DFT results

DFT-r2SCAN run on trigonal Cu₂FeOF₅ (space group P3₁) finished: net spin moment = 0.33 μB per atom
PBE+D3(BJ) run on hexagonal MoReS₄ (space group P6̄m2), pressurized to 1 GPa finished: length of lattice vector a = 3.124 Å, lattice constant c = 11.81 Å, crystallographic density D_x = 6.825 g/cc, mean NN distance = 2.395 Å, shortest center-to-vertex distance in the S coordination polyhedron = 2.395 Å, longest S bond length in the first coordination shell = 2.396 Å
DFT (LDA) run on ReO3-type aluminium trifluoride, ε_biax = -2% in the (001) plane finished: calculated minimum direct band gap = 8.637 eV [measured: unstrained AlF3 (R-3c): band gap 11.0 eV (approximate value)]
DFT-PBEsol run on orthorhombic W₃Ni₂Al₄ (space group C222) finished: crystallographic density D_x = 10.21 g/cc, mean NN distance = 2.530 Å, length of lattice vector a = 4.715 Å, b = 8.047 Å, lattice constant c = 6.663 Å, average of the 10 shortest interatomic distances from the Ni site = 2.640 Å
SevenNet-0 (machine-learned potential) run on monoclinic TaW₂Mo (space group P2/m) finished: mean atomic volume = 16.6 A^3/atom
DFT-r2SCAN run on monoclinic Ru₂IrNiSi₈ (space group P2/m), ε_biax = -1% in the (001) plane finished: mean atomic volume = 14.4 A^3/atom
DFT-r2SCAN run on TaTi3Si2Ge2 (space group Pmmm), +4.5% uniaxial strain along [010] finished: calculated bandgap energy = 0.00 eV
DFT-PBE run on rhombohedral EuSrSeTe (space group R3m), uniaxial strain ε = -4.5% along [0001] finished: net spin moment = 1.75 μB per atom
DFT (LDA) run on hexagonal CuRhP (space group P6̄2m) (remark: doubtful: it includes the strain energy of another functional's geometry) finished: formation energy = -0.25 eV/atom
DFT-PBEsol run on TaW6Mo (space group P2/m), +2% biaxial strain in the (001) plane, other dimensions held finished: DOS within ~0.2 eV of E_F = 0.425 states/eV per atom, energy relative to the unstrained structure = 25.51 meV atom⁻¹, avg. in-plane stress (+ = tension) = 12.58 GPa
DFT-PBEsol run on YScGaN3 (space group Imm2) finished: length of lattice vector a = 3.196 Å, b = 4.663 Å, lattice constant c = 9.493 Å, crystallographic density D_x = 5.766 g/cc, mean NN distance = 2.193 Å
PBE+D3(BJ) run on tetragonal Sn₅CdO₆ (space group P4mm), pressurized to 4 GPa finished: mean atomic volume = 15.8 A^3/atom